Computed values

Sb at the Te position (Sb$_{\mathrm{Te}}$) (next to 3 Ga) in a sheet of In$_2$Ga$_4$Te$_3$S$_3$ (1 in every 9 substituted) was studied in r2SCAN+D3(BJ) (remark: doubtful), where its workfunction equals 5.6 eV.